We ran transition-state theory on rev-vdW-DF2//r2SCAN+rVV10 on H2O adsorbed on a full inhibitor layer of isopropanol (bound by iPrOH → C3H7O* + ½ H2; 4.0 per nm²) on bare W(110) surface (1.48 nm² surface unit cell) (remark: r2SCAN+rVV10 missed its lab check on layers' densities and losses; includes a rearrangement of the surface) and found that its log10 k_des (k_des in s⁻¹) for desorption of the intact molecule at 150 °C is 12.3.
When MoO2Cl2 adsorbed on a full inhibitor layer of (dimethylamino)dimethyl(octyl)silane (bound by SiMe2(nOct)(NMe2) + H* → SiC10H23* + C2H7N; 2.7 per nm²), less one molecule per cell, on a-Al₂O₃ with an OH site density of 7.2 sites/nm² (1.11 nm² surface unit cell) is calculated with transition-state theory on HSE06-D3(BJ)//r2SCAN+rVV10 (remark: not checked against measurements; it binds more strongly between the inhibitors; one patch of a glass that a learned potential made; rates may be too high at low temperature; the slab has a lower form; with estimated vibrations), the log10 k_des (k_des in s⁻¹) for desorption of the intact molecule at 250 °C is 11.6 and the log10 k_des (k_des in s⁻¹) for desorption of the intact molecule at 400 °C is 12.7.